Computed values

At the LDA level, RhIr2Te6 (space group C2/m) shows a ΔH$_f$ of -0.2 eV/atom.
According to HSE06, ScBi3S6 (space group P21/m) (remark: doubtful: it includes the strain energy of another functional's geometry) has a ΔH$_f$ of -0.7 eV/atom.
According to rMS-RPBEl, MgPd$_5$Ag$_4$ (space group No. 123) (remark: doubtful: it includes the strain energy of another functional's geometry) has a ΔH$_f$ of -0.2 eV/atom.
At the BEEF-vdW level, ZnBi$_2$O$_4$ (space group No. 12) (remark: doubtful: it includes the strain energy of another functional's geometry) shows a ΔH$_f$ of -1.3 eV/atom.
At the r2SCAN-L level, ordered Ba$_{1.5}$Sr$_{0.5}$SnO$_4$ (space group No. 38) (remark: doubtful: it includes the strain energy of another functional's geometry) shows a ΔH$_f$ of -2.6 eV/atom.
At the SevenNet-0 (machine-learned potential) level, RuCoGaGe (space group No. 216) shows a ΔH$_f$ of -0.2 eV/atom.
According to HSE06, SrMg$_2$Ag (space group No. 63) (remark: doubtful: it includes the strain energy of another functional's geometry) has a ΔH$_f$ of -0.2 eV/atom.
According to MACE-MPA-0 (machine-learned potential), a sheet of TaMoS3Se (space group Cm) (1 layer) (remark: doubtful: it includes the strain energy of another functional's geometry) has a ΔH$_f$ of -0.9 eV/atom.
According to rVV10, CoMg$_3$In (space group No. 123) has a ΔH$_f$ of 0.2 eV/atom.
According to rVV10, an ultrathin sheet of ordered ZrS$_{0.5}$SeTe$_{0.5}$ (space group No. 8) (number of layers: 1) has a ΔH$_f$ of -1.2 eV/atom.
According to r²SCAN, LaIrGe (space group No. 198) has a ΔH$_f$ of -0.9 eV/atom.
According to PBEsol, NiCu (space group No. 12) has a ΔH$_f$ of 0.0 eV/atom.
At the PBEsol level, Nb$_2$Co$_3$Al (space group No. 194) shows a ΔH$_f$ of -0.3 eV/atom.
According to HSE06, YGaO3 (space group R-3c) has a ΔH$_f$ of -2.8 eV/atom.
According to PBEsol, Ba$_4$InO (space group No. 88) has a ΔH$_f$ of -1.0 eV/atom.
According to PBEsol, Al$_4$GaN$_3$As$_2$ (space group No. 1) has a ΔH$_f$ of -0.7 eV/atom.
According to PBEsol, ordered LuTa$_{0.5}$Nb$_{0.5}$O$_4$ (space group No. 3) has a ΔH$_f$ of -3.3 eV/atom.
At the MACE-MPA-0 (machine-learned potential) level, Cr$_3$CoTe$_8$ (space group No. 12) (remark: doubtful: it includes the strain energy of another functional's geometry) shows a ΔH$_f$ of -0.2 eV/atom.
According to PBEsol, Ti$_3$Fe$_2$Ga (space group No. 123) has a ΔH$_f$ of -0.4 eV/atom.
According to OFR2, SrRh2Sn2 (space group I4/mmm) (remark: doubtful: it includes the strain energy of another functional's geometry) has a ΔH$_f$ of -0.6 eV/atom.
At the optB86b-vdW level, Sc$_3$Au$_2$Al$_3$Zn (space group No. 8) (remark: doubtful: it includes the strain energy of another functional's geometry) shows a ΔH$_f$ of -0.6 eV/atom.
According to LDA, Ba2Zn2SiSn (space group P-6m2) (remark: doubtful: it includes the strain energy of another functional's geometry) has a ΔH$_f$ of -0.4 eV/atom.
According to r2SCAN+D3(BJ)-ATM, ordered HfS$_{0.25}$Se$_{0.25}$Te$_{1.5}$ (space group No. 6) has a ΔH$_f$ of -1.0 eV/atom.
According to PET-OMat-S (machine-learned potential), KBaSb (space group No. 194) has a ΔH$_f$ of -0.8 eV/atom.
At the r²SCAN level, RuRh$_2$Co (space group No. 166) shows a ΔH$_f$ of 0.1 eV/atom.
At the MACE-MPA-0 (machine-learned potential) level, Rb$_4$Zn$_2$PbSn (space group No. 38) shows a ΔH$_f$ of -0.1 eV/atom.
According to PET-OMat-S (machine-learned potential), Fe$_5$Co$_3$ (space group No. 139) has a ΔH$_f$ of -0.1 eV/atom.
At the PBEsol level, ScTiIrNi (space group No. 216) shows a ΔH$_f$ of -0.7 eV/atom.
At the PET-OMAD-S (machine-learned potential) level, ordered GeSe$_{0.75}$Te$_{0.25}$ (space group No. 11) (remark: doubtful: it includes the strain energy of another functional's geometry) shows a ΔH$_f$ of -0.2 eV/atom.
According to rev-vdW-DF2, K$_2$PdCd$_2$Cl$_8$ (space group No. 12) (remark: doubtful: it includes the strain energy of another functional's geometry) has a ΔH$_f$ of -1.4 eV/atom.
According to HSE06, SrCa2Zn3 (space group P4/mmm) (remark: doubtful: it includes the strain energy of another functional's geometry) has a ΔH$_f$ of -0.2 eV/atom.
According to r2SCAN-L, Ca2ScPd4Ge3 (space group P-4m2) (remark: doubtful: it includes the strain energy of another functional's geometry) has a ΔH$_f$ of -0.7 eV/atom.